Relaxed structures from a DFT study of In at the coincidence interface of Ru(0001) with β-Si3N4(0001)

They can include metastable forms and reference structures, such as a clean host or a free molecule. Learned potentials proposed many of the starting structures, and made any amorphous part.

A periodic cell (InN96Ru149Si72), relaxed in r2SCAN with the first 67 atoms held:
318
Lattice="13.5215 0 0 -6.7608 11.71 0 0 0 24.551" pbc="T T T"
Ru 2.24 0.791 0.638
Ru 4.955 5.45 0.638
Ru -3.128 5.488 0.618
Ru -0.438 5.472 0.638
Ru 6.314 7.772 0.618
Ru -3.189 10.163 0.618
Ru 4.944 0.763 0.735
Ru -0.457 0.888 0.662
Ru -1.814 3.144 0.735
Ru 6.22 3.066 0.662
Ru 9.002 3.11 0.68
Ru 7.588 5.405 0.707
Ru -1.715 7.775 0.707
Ru 0.995 7.759 0.662
Ru 3.627 7.806 0.735
Ru -0.434 10.147 0.68
Ru -5.877 10.243 0.707
Ru 4.95 10.166 0.68
Ru 7.614 0.785 0.839
Ru 10.392 0.82 0.839
Ru 3.578 3.05 0.823
Ru 0.849 3.183 0.823
Ru 2.329 5.48 0.823
Ru -4.508 7.808 0.788
Ru 2.273 10.108 0.839
N 11.282 1.07 21.818
N 2.063 1.39 21.819
N 6.953 1.432 21.818
N 4.525 4.998 21.819
N 0.169 5.326 21.819
N 8.827 5.316 21.804
N -2.257 8.893 21.804
N 2.044 9.211 21.818
N 6.948 9.215 21.804
Si 9.543 3.704 21.879
Si -1.563 5.524 21.944
Si 5.563 6.399 21.944
Si 5.194 9.401 21.879
Si -1.219 10.318 21.879
Si -4.003 11.5 21.944
N 4.497 0.027 22.009
Si 5.221 1.648 21.953
Si -1.186 2.462 21.953
N -2.228 3.9 22.009
Si 2.723 7.603 21.953
N 4.488 7.787 22.009
N 9.013 0.001 23.216
Si 10.805 0.17 23.215
Si 7.971 1.469 23.215
N 8.974 2.833 23.203
N 2.252 3.904 23.213
Si 8.375 6.158 23.232
N -4.508 7.808 23.184
Si -2.761 8.08 23.232
Si 7.904 9.185 23.232
Si 1.502 10.075 23.215
N -0.181 10.261 23.203
N 4.724 10.329 23.203
Si 1.597 2.174 23.281
Si 4.079 4.202 23.281
Si 1.082 5.337 23.281
N -0.166 2.264 23.372
N 4.882 2.631 23.372
N -2.109 6.414 23.38
N 6.606 6.427 23.38
N 2.041 6.818 23.372
N -4.501 10.583 23.38
Ru 10.339 3.917 2.733
Ru 4.984 8.602 2.736
Ru -1.805 10.897 2.734
Ru 0.916 1.539 2.773
Ru 3.594 1.506 2.806
Ru 6.289 1.567 2.787
Ru 11.733 1.572 2.796
Ru -0.492 3.938 2.801
Ru 2.252 3.902 2.82
Ru 4.966 3.922 2.779
Ru 7.651 3.887 2.761
Ru -1.826 6.233 2.837
Ru 0.878 6.242 2.779
Ru 9.01 6.199 2.756
Ru 3.656 6.262 2.808
Ru 6.311 6.267 2.842
Ru -3.116 8.605 2.755
Ru -0.432 8.585 2.76
Ru 2.258 8.563 2.785
Ru 7.623 8.609 2.756
Ru -4.488 10.914 2.838
Ru 6.299 10.943 2.762
Ru 8.992 1.581 2.858
Ru 0.892 10.899 2.859
Ru 3.634 10.935 2.857
Ru 2.248 0.77 4.908
Ru 4.957 0.766 4.93
Ru 7.64 0.774 4.928
Ru 10.364 0.786 4.93
Ru 13.064 0.777 4.923
Ru 0.884 3.109 4.932
Ru 3.613 3.109 4.926
Ru 6.306 3.113 4.923
Ru 9.012 3.136 4.926
Ru 11.704 3.116 4.928
Ru -0.455 5.464 4.904
Ru 2.251 5.472 4.928
Ru 4.96 5.457 4.91
Ru 7.663 5.45 4.904
Ru 10.352 5.451 4.913
Ru -1.803 7.808 4.898
Ru 0.9 7.8 4.923
Ru 3.606 7.809 4.934
Ru 6.3 7.813 4.922
Ru 9.011 7.801 4.898
Ru -3.148 10.14 4.916
Ru -0.473 10.134 4.92
Ru 2.258 10.125 4.925
Ru 4.97 10.127 4.932
Ru 7.649 10.14 4.899
Ru 9.017 6.252 7.038
Ru -3.174 8.575 7.036
Ru 7.671 8.565 7.042
Ru 11.725 1.536 7.091
Ru 0.907 1.562 7.075
Ru 3.605 1.572 7.091
Ru 6.308 1.573 7.085
Ru 9.005 1.557 7.071
Ru -0.436 3.886 7.073
Ru 2.247 3.894 7.051
Ru 4.951 3.892 7.089
Ru 7.669 3.888 7.067
Ru 10.365 3.882 7.059
Ru -1.805 6.245 7.076
Ru 0.904 6.231 7.085
Ru 3.586 6.227 7.093
Ru 6.312 6.23 7.079
Ru -0.458 8.585 7.056
Ru 2.23 8.566 7.086
Ru 4.941 8.583 7.077
Ru -4.517 10.917 7.08
Ru -1.8 10.934 7.063
Ru 0.891 10.92 7.079
Ru 3.602 10.894 7.064
Ru 6.301 10.902 7.058
Ru 7.726 5.444 9.146
Ru 10.343 5.462 9.131
Ru 6.321 7.798 9.149
Ru -1.834 7.857 9.143
Ru -3.159 10.12 9.145
Ru 7.624 10.081 9.142
Ru 10.342 0.731 9.158
Ru 13.094 0.734 9.176
Ru 2.247 0.789 9.161
Ru 4.956 0.839 9.203
Ru 7.652 0.777 9.195
Ru -1.751 3.088 9.153
Ru 6.319 3.147 9.244
Ru 9.024 3.094 9.21
Ru -0.428 5.436 9.156
Ru 4.935 5.439 9.165
Ru 0.848 7.78 9.235
Ru 3.536 7.758 9.207
Ru 9.014 7.79 9.223
Ru -0.453 10.141 9.199
Ru 2.231 10.122 9.194
Ru 4.939 10.147 9.23
Ru 0.877 3.078 9.273
Ru 3.629 3.13 9.258
Ru 2.218 5.47 9.264
Ru 6.361 6.244 11.111
Ru -1.843 6.276 11.095
Ru -4.518 10.866 11.114
Ru 10.484 3.925 11.217
Ru 4.9 8.455 11.209
Ru -1.876 11.024 11.213
Ru 0.919 10.957 11.245
Ru 8.962 1.519 11.253
Ru 6.421 1.622 11.274
Ru 2.245 3.888 11.257
Ru 7.705 3.971 11.309
Ru 9.044 6.173 11.301
Ru -3.118 8.626 11.307
Ru -0.557 8.555 11.317
Ru 2.106 8.615 11.27
Ru 7.617 8.559 11.3
Ru 3.495 10.781 11.314
In 11.726 1.331 11.395
Ru 1.023 1.495 11.353
Ru 3.577 1.644 11.367
Ru -0.343 3.878 11.441
Ru 4.968 3.978 11.357
Ru 3.551 6.139 11.388
Ru 0.815 6.199 11.358
Ru 6.417 10.759 11.356
N 2.102 1.416 13.24
N 4.521 5.057 13.22
N 0.151 5.311 13.232
N 8.668 5.322 13.224
N -2.149 8.792 13.226
N 6.995 9.405 13.21
N 6.833 1.398 13.32
Si 5.125 1.569 13.327
Si 9.387 3.764 13.314
Si -1.578 5.659 13.283
Si 5.638 6.417 13.282
Si 2.882 7.594 13.318
N 2.217 9.195 13.297
Si 5.275 9.586 13.31
Si -1.143 10.184 13.306
Si -4.047 11.477 13.281
N 11.136 4.064 13.38
N 4.646 7.919 13.356
N -2.248 11.585 13.351
N 11.337 1.364 13.51
Si -1.194 2.741 13.471
N 2.274 3.94 14.524
N 9.036 0.043 14.573
Si 7.931 1.423 14.628
Si 1.596 2.33 14.646
Si 4.008 4.142 14.616
Si 1.214 5.332 14.622
Si 8.284 6.237 14.64
N -4.509 7.841 14.575
Si -2.756 8.009 14.644
Si 7.99 9.278 14.631
Si 1.621 10.109 14.624
Si 10.787 0.315 14.695
N 4.681 2.515 14.72
N 8.928 2.875 14.711
N 6.561 6.413 14.746
N 2.267 6.748 14.71
N -0.141 10.244 14.701
N 4.755 10.409 14.728
N -4.51 10.675 14.745
N -0.131 2.605 14.816
N -2.032 6.438 14.756
N 4.529 0.022 16.106
N 6.981 1.445 16.114
N 2.042 1.454 16.114
Si 5.232 1.644 16.14
Si 9.501 3.739 16.121
N -2.249 3.92 16.123
N 4.521 4.963 16.098
N 0.238 5.378 16.099
N 8.79 5.359 16.091
Si -1.525 5.539 16.146
Si 5.543 6.408 16.146
Si 2.75 7.643 16.14
N 4.506 7.841 16.111
N -2.244 8.876 16.096
N 2.052 9.259 16.11
N 6.988 9.271 16.089
Si 5.23 9.463 16.124
Si -1.19 10.296 16.115
Si -3.993 11.55 16.147
N 11.289 1.082 16.191
Si -1.194 2.5 16.202
N 9.02 0.017 17.546
Si 7.974 1.443 17.54
N 2.261 3.924 17.523
Si 4.018 4.11 17.536
Si 1.218 5.352 17.539
Si 8.302 6.212 17.531
N -4.502 7.826 17.519
Si -2.745 8.014 17.53
Si 7.978 9.254 17.526
Si 1.549 10.109 17.541
Si 10.778 0.205 17.579
Si 1.551 2.307 17.555
N -0.205 2.482 17.625
N 4.747 2.501 17.58
N 8.998 2.887 17.554
N -2.01 6.401 17.582
N 6.538 6.38 17.58
N 2.247 6.788 17.576
N -0.213 10.276 17.554
N 4.746 10.303 17.57
N -4.513 10.695 17.578
N 4.51 0.013 19.027
N 11.292 1.046 19.012
N 2.028 1.434 18.992
N 6.984 1.462 18.98
Si 5.224 1.632 19.024
Si 9.515 3.727 18.992
N -2.248 3.915 19.036
N 4.525 4.949 18.984
N 8.78 5.338 18.967
N 0.227 5.364 18.982
Si -1.534 5.532 19.023
Si 5.553 6.388 19.024
Si 2.752 7.626 19.026
N 4.51 7.811 19.033
N -2.236 8.854 18.971
N 2.016 9.234 18.981
N 6.988 9.264 18.966
Si 5.225 9.426 18.995
Si -1.209 10.296 18.989
Si -4.006 11.533 19.025
Si -1.205 2.487 19.053
N 9.013 0.004 20.445
Si 10.775 0.18 20.42
Si 7.977 1.442 20.408
Si 1.544 2.294 20.425
N 9.018 2.873 20.419
N 2.255 3.911 20.442
Si 4.013 4.099 20.417
Si 1.21 5.338 20.418
Si 8.299 6.201 20.399
N -4.506 7.813 20.418
Si -2.751 7.998 20.397
Si 7.978 9.239 20.397
Si 1.528 10.097 20.41
N -0.23 10.286 20.421
N 4.732 10.275 20.424
N -0.21 2.472 20.486
N 4.738 2.491 20.471
N -2.028 6.388 20.468
N 6.543 6.379 20.469
N 2.241 6.769 20.468
N -4.51 10.671 20.465

A slab (InN96Ru149Si72), relaxed in r2SCAN with the first 67 atoms held:
318
Lattice="13.5215 0 0 -6.7608 11.71 0 0 0 35.77" pbc="T T F"
N 11.282 1.07 15.294
N 2.063 1.39 15.295
N 6.953 1.432 15.294
N 4.525 4.998 15.295
N 0.169 5.326 15.295
N 8.827 5.316 15.28
N -2.257 8.893 15.28
N 2.044 9.211 15.294
N 6.948 9.215 15.28
Si 5.221 1.648 15.429
Si -1.186 2.462 15.429
Si 9.543 3.704 15.356
Si -1.563 5.524 15.421
Si 5.563 6.399 15.421
Si 2.723 7.604 15.429
Si 5.194 9.401 15.356
Si -1.219 10.318 15.356
Si -4.003 11.5 15.421
N 4.496 0.027 15.486
N -2.228 3.9 15.486
N 4.488 7.787 15.486
N 9.013 0.001 16.692
Si 10.805 0.17 16.692
Si 7.971 1.469 16.692
N 8.974 2.833 16.679
N 2.252 3.904 16.69
Si 8.375 6.158 16.708
N -4.508 7.808 16.66
Si -2.761 8.08 16.708
Si 7.904 9.185 16.708
Si 1.502 10.075 16.692
N -0.181 10.261 16.679
N 4.724 10.329 16.679
Si 1.597 2.174 16.758
N -0.166 2.264 16.848
N 4.882 2.631 16.848
Si 4.079 4.202 16.758
Si 1.082 5.337 16.758
N 2.041 6.818 16.848
N -2.109 6.414 16.856
N 6.606 6.427 16.856
N -4.501 10.583 16.856
Ru -3.128 5.488 18.645
Ru 6.313 7.772 18.645
Ru -3.189 10.163 18.645
Ru 2.24 0.791 18.666
Ru -0.457 0.888 18.69
Ru 6.22 3.066 18.69
Ru 9.002 3.11 18.708
Ru 4.955 5.45 18.666
Ru 7.588 5.405 18.734
Ru -0.438 5.472 18.666
Ru -1.716 7.775 18.734
Ru 0.995 7.76 18.69
Ru -0.434 10.147 18.708
Ru -5.877 10.243 18.734
Ru 4.95 10.166 18.708
Ru 4.944 0.763 18.763
Ru 3.578 3.05 18.85
Ru -1.814 3.144 18.763
Ru 0.849 3.183 18.85
Ru 2.329 5.48 18.85
Ru -4.508 7.808 18.815
Ru 3.627 7.806 18.763
Ru 7.614 0.785 18.866
Ru 10.392 0.82 18.866
Ru 2.272 10.108 18.866
N 4.504 0.002 6.499
N -2.253 3.906 6.499
N 4.506 7.806 6.499
N 11.256 1.064 6.699
N 2.05 1.436 6.705
N 6.972 1.413 6.699
N 4.492 4.963 6.705
N 0.216 5.315 6.705
N 8.81 5.338 6.693
N -2.267 8.867 6.693
N 2.051 9.238 6.699
N 6.976 9.219 6.693
Si 2.809 0.046 6.944
Si 5.39 1.449 6.944
Si 12.079 2.415 6.944
Si 9.57 3.949 6.933
Si -1.367 5.352 6.944
Si 5.316 6.315 6.944
Si 2.81 7.849 6.944
Si 5.393 9.256 6.933
Si -1.444 10.22 6.933
Si 10.762 0.187 8.048
Si 7.977 1.423 8.048
Si 8.298 6.202 8.044
Si -2.76 7.992 8.044
Si 7.98 9.23 8.044
Si 1.539 10.103 8.048
N 9.013 0.001 8.076
Si 1.538 2.298 8.057
N 9.059 2.851 8.139
N 2.252 3.905 8.085
Si 4.001 4.089 8.057
Si 1.219 5.327 8.057
N -4.508 7.808 8.07
N 4.697 10.246 8.139
N -0.239 10.326 8.139
N 4.696 2.439 8.154
N -0.238 2.521 8.154
N -2.063 6.343 8.15
N 6.522 6.423 8.15
N 2.3 6.753 8.154
N -4.462 10.658 8.15
N 4.505 0.001 9.552
N 11.294 1.003 9.568
N 1.978 1.429 9.575
N 7.005 1.476 9.568
Si 5.248 1.623 9.622
Si -1.221 2.451 9.622
Si 9.491 3.737 9.605
N -2.255 3.905 9.552
N 4.533 4.905 9.575
N 8.739 5.333 9.562
N 0.245 5.38 9.575
Si -1.512 5.526 9.62
Si 5.539 6.354 9.62
Si 2.731 7.639 9.622
N 4.507 7.807 9.552
N -2.228 8.808 9.562
N 1.98 9.235 9.568
N 7.007 9.283 9.562
Si 5.249 9.43 9.605
Si -1.222 10.257 9.605
Si -4.031 11.544 9.62
N 9.013 0.001 11.018
Si 10.769 0.186 11.004
Si 7.976 1.429 11.004
Si 1.534 2.293 11.013
N -0.229 2.47 11.049
N 4.736 2.473 11.049
N 9.012 2.868 11.026
N 2.252 3.905 11.024
Si 4.007 4.088 11.013
Si 1.216 5.333 11.013
Si 8.294 6.198 10.998
N -2.024 6.376 11.046
N 6.531 6.372 11.046
N 2.251 6.771 11.049
N -4.508 7.808 11.004
Si -2.754 7.99 10.998
Si 7.979 9.236 10.998
Si 1.534 10.099 11.004
N -0.229 10.277 11.026
N 4.736 10.279 11.026
N -4.511 10.675 11.046
N 11.289 1.031 12.449
N 6.984 1.457 12.449
N 8.771 5.327 12.44
N -2.239 8.838 12.44
N 2.007 9.226 12.449
N 6.986 9.258 12.44
N 4.503 0.003 12.496
N 2.009 1.422 12.458
Si 5.223 1.619 12.5
Si -1.212 2.475 12.5
Si 9.512 3.72 12.466
N -2.252 3.906 12.496
N 4.524 4.935 12.458
N 0.224 5.357 12.458
Si -1.535 5.52 12.496
Si 5.546 6.377 12.496
Si 2.747 7.62 12.5
N 4.506 7.804 12.496
Si 5.224 9.419 12.466
Si -1.218 10.284 12.466
Si -4.014 11.527 12.496
N 9.013 0.001 13.916
Si 10.776 0.182 13.882
Si 7.975 1.437 13.882
Si 1.538 2.287 13.895
N -0.219 2.464 13.943
N 4.736 2.485 13.943
N 9.019 2.868 13.894
N 2.252 3.905 13.923
Si 4.011 4.094 13.894
Si 1.209 5.333 13.895
Si 8.296 6.196 13.872
N -2.031 6.381 13.939
N 6.539 6.376 13.939
N 2.241 6.765 13.943
N -4.508 7.808 13.895
Si -2.753 7.993 13.872
Si 7.975 9.235 13.872
Si 1.528 10.094 13.882
N -0.233 10.283 13.894
N 4.732 10.273 13.893
N -4.511 10.667 13.939
Ru 0.914 1.539 20.806
Ru 3.591 1.503 20.83
Ru 6.286 1.567 20.817
Ru 11.734 1.576 20.816
Ru -0.495 3.942 20.828
Ru 4.968 3.926 20.806
Ru 7.648 3.886 20.792
Ru 10.339 3.92 20.767
Ru 0.874 6.242 20.807
Ru 9.008 6.203 20.789
Ru 3.661 6.261 20.828
Ru -3.119 8.602 20.793
Ru -0.434 8.584 20.795
Ru 2.261 8.562 20.82
Ru 4.984 8.599 20.767
Ru 7.627 8.61 20.789
Ru -1.806 10.896 20.767
Ru 6.303 10.946 20.792
Ru 8.99 1.581 20.888
Ru 2.252 3.902 20.852
Ru -1.83 6.235 20.871
Ru 6.312 6.27 20.887
Ru -4.49 10.911 20.87
Ru 0.892 10.897 20.887
Ru 3.634 10.935 20.889
Ru 2.248 0.773 22.943
Ru 0.884 3.119 22.948
Ru 3.618 3.111 22.948
Ru -0.456 5.472 22.943
Ru 2.254 5.484 22.947
Ru 4.964 5.465 22.946
Ru 7.663 5.46 22.941
Ru 10.348 5.461 22.946
Ru -1.803 7.812 22.942
Ru 6.31 7.825 22.948
Ru -3.145 10.14 22.948
Ru 7.656 10.15 22.941
Ru 4.963 0.764 22.965
Ru 7.644 0.777 22.959
Ru 10.369 0.796 22.957
Ru 13.065 0.783 22.954
Ru 6.306 3.119 22.967
Ru 9.011 3.145 22.953
Ru 11.7 3.129 22.963
Ru 0.906 7.81 22.955
Ru 3.615 7.817 22.977
Ru 9.012 7.806 22.972
Ru -0.472 10.138 22.956
Ru 2.265 10.14 22.959
Ru 4.975 10.141 22.955
Ru 0.904 1.561 25.106
Ru 3.602 1.56 25.107
Ru 6.306 1.567 25.123
Ru 9.011 1.562 25.111
Ru 11.721 1.56 25.111
Ru -0.451 3.906 25.104
Ru 2.251 3.901 25.088
Ru 4.953 3.904 25.108
Ru 7.66 3.906 25.106
Ru 10.361 3.906 25.112
Ru -1.808 6.244 25.114
Ru 0.899 6.241 25.111
Ru 3.606 6.241 25.109
Ru 6.31 6.247 25.129
Ru 9.008 6.242 25.102
Ru -3.159 8.582 25.111
Ru -0.453 8.586 25.107
Ru 2.255 8.578 25.123
Ru 4.962 8.587 25.111
Ru 7.659 8.587 25.098
Ru -4.507 10.923 25.114
Ru -1.804 10.921 25.112
Ru 0.899 10.923 25.114
Ru 3.605 10.928 25.113
Ru 6.312 10.928 25.109
Ru -0.45 0.785 27.241
Ru 2.255 0.778 27.232
Ru 4.954 0.774 27.248
Ru 7.662 0.776 27.238
Ru 10.361 0.777 27.236
Ru -1.801 3.118 27.245
Ru 0.895 3.117 27.235
Ru 3.602 3.117 27.238
Ru 9.012 3.119 27.238
Ru -0.452 5.464 27.233
Ru 2.25 5.46 27.237
Ru 4.97 5.467 27.213
Ru 7.649 5.469 27.217
Ru 10.365 5.462 27.239
Ru -1.805 7.803 27.239
Ru 0.896 7.801 27.247
Ru 6.312 7.794 27.22
Ru -5.859 10.148 27.238
Ru -3.157 10.144 27.241
Ru -0.452 10.143 27.25
Ru 2.252 10.147 27.241
Ru 4.957 10.151 27.239
Ru 6.307 3.126 27.258
Ru 3.611 7.8 27.262
Ru 9.007 7.801 27.264
Ru 0.899 1.559 29.286
Ru 3.624 1.586 29.287
Ru 6.309 1.558 29.296
Ru 8.993 1.586 29.288
Ru 11.718 1.555 29.286
Ru 4.917 3.83 29.305
Ru 7.698 3.83 29.305
Ru -0.452 3.901 29.286
Ru 2.242 3.893 29.273
Ru 10.372 3.896 29.28
Ru -1.842 6.243 29.293
Ru 0.942 6.242 29.289
Ru 3.524 6.241 29.303
Ru 9.094 6.242 29.305
Ru -3.159 8.582 29.299
Ru -0.454 8.588 29.289
Ru 2.251 8.582 29.297
Ru 4.921 8.652 29.304
Ru 7.698 8.652 29.306
Ru -4.526 10.896 29.293
Ru -1.802 10.922 29.289
Ru 0.897 10.925 29.289
Ru 3.619 10.895 29.288
Ru 6.309 10.937 29.279
In 6.309 6.24 29.841

A slab (InN96Ru149Si72), relaxed in r2SCAN with the first 67 atoms held:
318
Lattice="13.5215 0 0 -6.7608 11.71 0 0 0 35.77" pbc="T T F"
N 11.282 1.07 15.294
N 2.063 1.39 15.295
N 6.953 1.432 15.294
N 4.525 4.998 15.295
N 0.169 5.326 15.295
N 8.827 5.316 15.28
N -2.257 8.893 15.28
N 2.044 9.211 15.294
N 6.948 9.215 15.28
Si 5.221 1.648 15.429
Si -1.186 2.462 15.429
Si 9.543 3.704 15.356
Si -1.563 5.524 15.421
Si 5.563 6.399 15.421
Si 2.723 7.604 15.429
Si 5.194 9.401 15.356
Si -1.219 10.318 15.356
Si -4.003 11.5 15.421
N 4.496 0.027 15.486
N -2.228 3.9 15.486
N 4.488 7.787 15.486
N 9.013 0.001 16.692
Si 10.805 0.17 16.692
Si 7.971 1.469 16.692
N 8.974 2.833 16.679
N 2.252 3.904 16.69
Si 8.375 6.158 16.708
N -4.508 7.808 16.66
Si -2.761 8.08 16.708
Si 7.904 9.185 16.708
Si 1.502 10.075 16.692
N -0.181 10.261 16.679
N 4.724 10.329 16.679
Si 1.597 2.174 16.758
N -0.166 2.264 16.848
N 4.882 2.631 16.848
Si 4.079 4.202 16.758
Si 1.082 5.337 16.758
N 2.041 6.818 16.848
N -2.109 6.414 16.856
N 6.606 6.427 16.856
N -4.501 10.583 16.856
Ru -3.128 5.488 18.645
Ru 6.313 7.772 18.645
Ru -3.189 10.163 18.645
Ru 2.24 0.791 18.666
Ru -0.457 0.888 18.69
Ru 6.22 3.066 18.69
Ru 9.002 3.11 18.708
Ru 4.955 5.45 18.666
Ru 7.588 5.405 18.734
Ru -0.438 5.472 18.666
Ru -1.716 7.775 18.734
Ru 0.995 7.76 18.69
Ru -0.434 10.147 18.708
Ru -5.877 10.243 18.734
Ru 4.95 10.166 18.708
Ru 4.944 0.763 18.763
Ru 3.578 3.05 18.85
Ru -1.814 3.144 18.763
Ru 0.849 3.183 18.85
Ru 2.329 5.48 18.85
Ru -4.508 7.808 18.815
Ru 3.627 7.806 18.763
Ru 7.614 0.785 18.866
Ru 10.392 0.82 18.866
Ru 2.272 10.108 18.866
N 4.504 0.002 6.498
N -2.253 3.906 6.498
N 4.506 7.806 6.498
N 11.256 1.064 6.699
N 2.05 1.436 6.705
N 6.972 1.413 6.699
N 4.492 4.963 6.705
N 0.216 5.315 6.705
N 8.81 5.338 6.693
N -2.267 8.867 6.693
N 2.051 9.238 6.699
N 6.976 9.219 6.693
Si 2.809 0.046 6.943
Si 5.39 1.449 6.944
Si 12.079 2.415 6.944
Si 9.57 3.949 6.932
Si -1.367 5.352 6.943
Si 5.316 6.315 6.943
Si 2.81 7.849 6.944
Si 5.393 9.256 6.932
Si -1.444 10.22 6.932
Si 10.762 0.187 8.048
Si 7.977 1.423 8.048
Si 8.298 6.202 8.044
Si -2.76 7.992 8.044
Si 7.98 9.23 8.044
Si 1.539 10.103 8.048
N 9.013 0.001 8.075
Si 1.538 2.298 8.056
N 9.059 2.851 8.139
N 2.252 3.905 8.085
Si 4.001 4.089 8.056
Si 1.219 5.327 8.056
N -2.063 6.343 8.15
N 6.522 6.423 8.15
N -4.508 7.808 8.069
N 4.697 10.246 8.139
N -0.238 10.326 8.139
N -4.462 10.658 8.15
N 4.696 2.439 8.153
N -0.238 2.521 8.153
N 2.3 6.753 8.153
N 4.505 0.001 9.552
N 11.294 1.003 9.567
N 1.978 1.429 9.575
N 7.005 1.476 9.567
Si 5.248 1.623 9.622
Si -1.221 2.451 9.622
Si 9.491 3.737 9.605
N -2.255 3.905 9.552
N 4.533 4.905 9.575
N 8.739 5.333 9.561
N 0.245 5.38 9.575
Si -1.512 5.526 9.62
Si 5.539 6.354 9.62
Si 2.731 7.639 9.622
N 4.507 7.807 9.552
N -2.228 8.808 9.561
N 1.98 9.235 9.567
N 7.007 9.283 9.561
Si 5.249 9.43 9.605
Si -1.222 10.257 9.605
Si -4.031 11.544 9.62
N 9.013 0.001 11.017
Si 10.769 0.186 11.004
Si 7.976 1.429 11.004
Si 1.534 2.293 11.012
N -0.229 2.47 11.049
N 4.736 2.473 11.048
N 9.012 2.868 11.026
N 2.252 3.905 11.024
Si 4.007 4.088 11.012
Si 1.216 5.333 11.012
Si 8.294 6.198 10.997
N -2.024 6.376 11.045
N 6.531 6.372 11.045
N 2.251 6.771 11.048
N -4.508 7.808 11.003
Si -2.754 7.99 10.997
Si 7.979 9.236 10.997
Si 1.534 10.099 11.004
N -0.229 10.277 11.026
N 4.736 10.279 11.026
N -4.511 10.675 11.045
N 11.289 1.031 12.449
N 6.984 1.457 12.449
N 8.771 5.327 12.439
N -2.239 8.838 12.439
N 2.007 9.226 12.449
N 6.986 9.258 12.439
N 4.503 0.003 12.496
N 2.009 1.422 12.457
Si 5.223 1.619 12.5
Si -1.212 2.475 12.5
Si 9.512 3.72 12.466
N -2.252 3.906 12.496
N 4.524 4.935 12.457
N 0.224 5.357 12.457
Si -1.535 5.52 12.496
Si 5.546 6.377 12.496
Si 2.747 7.62 12.5
N 4.506 7.804 12.496
Si 5.224 9.419 12.466
Si -1.218 10.284 12.466
Si -4.014 11.527 12.496
N 9.013 0.001 13.916
Si 10.776 0.182 13.881
Si 7.975 1.437 13.881
Si 1.538 2.287 13.894
N -0.219 2.464 13.943
N 4.736 2.485 13.943
N 9.019 2.868 13.893
N 2.252 3.905 13.922
Si 4.011 4.094 13.894
Si 1.209 5.333 13.894
Si 8.296 6.196 13.872
N -2.031 6.381 13.939
N 6.539 6.376 13.939
N 2.241 6.765 13.943
N -4.508 7.808 13.895
Si -2.753 7.993 13.872
Si 7.975 9.235 13.872
Si 1.528 10.094 13.882
N -0.233 10.283 13.893
N 4.732 10.273 13.893
N -4.511 10.667 13.939
Ru 0.915 1.537 20.805
Ru 3.589 1.5 20.827
Ru 6.286 1.565 20.814
Ru 11.733 1.576 20.815
Ru -0.496 3.943 20.828
Ru 4.969 3.926 20.806
Ru 7.647 3.887 20.795
Ru 10.341 3.92 20.769
Ru 0.872 6.242 20.805
Ru 9.008 6.203 20.79
Ru 3.662 6.261 20.827
Ru -3.118 8.603 20.79
Ru -0.433 8.583 20.795
Ru 2.259 8.563 20.816
Ru 4.984 8.599 20.77
Ru 7.627 8.61 20.79
Ru -1.807 10.898 20.768
Ru 6.304 10.947 20.794
Ru 8.991 1.58 20.888
Ru 2.252 3.902 20.86
Ru -1.827 6.234 20.876
Ru 6.31 6.27 20.876
Ru -4.489 10.914 20.874
Ru 0.894 10.898 20.887
Ru 3.633 10.936 20.888
Ru 0.886 3.119 22.948
Ru 3.615 3.112 22.947
Ru 2.256 5.481 22.947
Ru 7.664 5.462 22.94
Ru 10.348 5.46 22.948
Ru -1.802 7.811 22.941
Ru 6.311 7.825 22.949
Ru -3.144 10.14 22.948
Ru 7.656 10.149 22.941
Ru 2.248 0.773 22.958
Ru 4.961 0.765 22.964
Ru 7.644 0.777 22.957
Ru 10.37 0.796 22.957
Ru 13.066 0.784 22.954
Ru 6.307 3.119 22.952
Ru 9.012 3.146 22.953
Ru 11.7 3.13 22.963
Ru -0.457 5.472 22.956
Ru 4.964 5.466 22.956
Ru -4.509 7.807 22.961
Ru 0.905 7.81 22.954
Ru 3.617 7.819 22.965
Ru -0.471 10.137 22.953
Ru 2.265 10.14 22.957
Ru 4.976 10.14 22.953
Ru 0.902 1.563 25.108
Ru 3.603 1.56 25.107
Ru 6.306 1.563 25.114
Ru 9.012 1.562 25.109
Ru 11.721 1.56 25.115
Ru -0.45 3.903 25.108
Ru 2.252 3.902 25.11
Ru 4.954 3.902 25.109
Ru 7.658 3.904 25.106
Ru 10.363 3.906 25.111
Ru -1.802 6.241 25.122
Ru 0.899 6.241 25.108
Ru 3.606 6.241 25.107
Ru 6.305 6.243 25.122
Ru 9.01 6.246 25.103
Ru -3.157 8.583 25.102
Ru -0.452 8.582 25.104
Ru 2.251 8.58 25.114
Ru 4.96 8.586 25.11
Ru 7.664 8.586 25.102
Ru -4.507 10.928 25.123
Ru -1.807 10.924 25.11
Ru 0.9 10.925 25.111
Ru 3.606 10.927 25.111
Ru 6.312 10.929 25.106
Ru 2.253 0.782 27.248
Ru 4.957 0.774 27.247
Ru 7.665 0.775 27.235
Ru 10.361 0.775 27.235
Ru 13.07 0.776 27.245
Ru 0.912 3.125 27.218
Ru 3.591 3.125 27.218
Ru 6.31 3.119 27.244
Ru 9.011 3.124 27.238
Ru 11.713 3.12 27.247
Ru -0.449 5.458 27.249
Ru 2.252 5.45 27.216
Ru 4.952 5.46 27.249
Ru 7.664 5.462 27.238
Ru 10.36 5.462 27.241
Ru -1.807 7.806 27.239
Ru 0.898 7.806 27.245
Ru 3.607 7.807 27.247
Ru 6.312 7.807 27.241
Ru -3.155 10.14 27.24
Ru -0.456 10.142 27.237
Ru 4.962 10.145 27.238
Ru 7.659 10.142 27.238
Ru 2.252 10.152 27.236
Ru 9.013 7.804 27.262
Ru 0.864 1.493 29.305
Ru 3.641 1.49 29.305
Ru 6.32 1.552 29.28
Ru 9.012 1.559 29.287
Ru 11.707 1.551 29.281
Ru -0.532 3.899 29.303
Ru 5.034 3.897 29.302
Ru 7.621 3.902 29.288
Ru 10.403 3.903 29.289
Ru -1.803 6.241 29.303
Ru 6.307 6.24 29.303
Ru 9.012 6.244 29.291
Ru 0.866 6.306 29.302
Ru 3.64 6.307 29.303
Ru -3.16 8.582 29.291
Ru -0.436 8.55 29.287
Ru 2.251 8.596 29.281
Ru 4.942 8.551 29.288
Ru 7.665 8.582 29.29
Ru -4.509 10.925 29.303
Ru 0.901 10.924 29.286
Ru 3.603 10.924 29.287
Ru -1.826 10.954 29.288
Ru 6.33 10.955 29.287
In 2.252 3.898 29.835
